{"compound": "MgAu6Zn5", "space_group": "C2/m", "system": "neutral N interstitial, 24-atom cell", "method": "SCAN+rVV10", "density of electronic states g(E) within roughly 0.4 eV on either side of the Fermi level [states/eV per atom]": 0.237}
{"compound": "HfZrSe₂Te₂", "space_group": "P3̄m1", "method": "HISS", "density of electronic states g(E) within roughly 0.4 eV on either side of the Fermi level [states/eV per atom]": 0.048}
{"compound": "Zr₆B₂CS₃", "space_group": "P1̄", "system": "neutral H interstitial defect, simulation box of 36 atoms", "method": "OFR2", "density of electronic states g(E) within roughly 0.4 eV on either side of the Fermi level [states/eV per atom]": 0.329}
{"compound": "MnAu₂Al", "space_group": "P6₃/mmc", "method": "SOGGA", "density of electronic states g(E) within roughly 0.4 eV on either side of the Fermi level [states/eV per atom]": 0.369, "spin polarization P close to the Fermi level [%]": -24.89, "largest atomic spin magnetic moment [Bohr magnetons]": 4.004}
{"compound": "Hf₂RhAl₃", "space_group": "R3̄m", "method": "TPSS", "density of electronic states g(E) within roughly 0.4 eV on either side of the Fermi level [states/eV per atom]": 0.767}
{"compound": "YNi2Zn3", "space_group": "P6/mmm", "method": "PBEsol", "density of electronic states g(E) within roughly 0.4 eV on either side of the Fermi level [states/eV per atom]": 0.594}
{"compound": "Pt2Si", "space_group": "I4/mmm", "system": "Zr substituting for Pt, 1 in 16", "method": "r2SCAN", "density of electronic states g(E) within roughly 0.4 eV on either side of the Fermi level [states/eV per atom]": 0.405}
{"compound": "CrSn₂", "space_group": "Fddd", "method": "PBEsol", "remark": "not the ground state", "density of electronic states g(E) within roughly 0.4 eV on either side of the Fermi level [states/eV per atom]": 0.868, "spin polarization P close to the Fermi level [%]": 30.31, "largest atomic spin magnetic moment [Bohr magnetons]": 2.694}
{"compound": "La3Cu2Zn7", "space_group": "C2/m", "method": "HISS", "density of electronic states g(E) within roughly 0.4 eV on either side of the Fermi level [states/eV per atom]": 0.486}
{"compound": "Ca₃Au₄Zn₂In₂", "space_group": "P3̄m1", "system": "neutral Au self-interstitial, simulation box of 33 atoms", "method": "r2SCAN", "density of electronic states g(E) within roughly 0.4 eV on either side of the Fermi level [states/eV per atom]": 0.420}
{"compound": "KU₂Se₆", "space_group": "Immm", "method": "r2SCAN", "density of electronic states g(E) within roughly 0.4 eV on either side of the Fermi level [states/eV per atom]": 0.399, "spin polarization P close to the Fermi level [%]": 77.00, "largest atomic spin magnetic moment [Bohr magnetons]": 2.020}
{"compound": "SnSi7C2Ge6", "space_group": "Imm2", "method": "AM05", "density of electronic states g(E) within roughly 0.4 eV on either side of the Fermi level [states/eV per atom]": 0.187}
{"compound": "o-MAX TiMo₂AlC₂", "method": "OFR2", "remark": "doubtful: the average over energy may be far from the value at the Fermi level itself, and can even change the other way", "density of electronic states g(E) within roughly 0.4 eV on either side of the Fermi level [states/eV per atom]": 0.449}
{"compound": "YRhPt", "space_group": "Imma", "system": "neutral vacant Pt site, simulation box of 36 atoms", "method": "HSE06", "density of electronic states g(E) within roughly 0.4 eV on either side of the Fermi level [states/eV per atom]": 0.588}
{"compound": "BaLaPd₂As₂", "space_group": "P3̄m1", "system": "neutral vacant La site, simulation box of 24 atoms", "method": "vdW-DF-cx", "density of electronic states g(E) within roughly 0.4 eV on either side of the Fermi level [states/eV per atom]": 0.712}
{"compound": "BaMg₇Al₅", "space_group": "Cm", "system": "neutral vacant Al site (next to 3 Al and 7 Mg), simulation box of 26 atoms", "method": "HSE06", "density of electronic states g(E) within roughly 0.4 eV on either side of the Fermi level [states/eV per atom]": 0.319}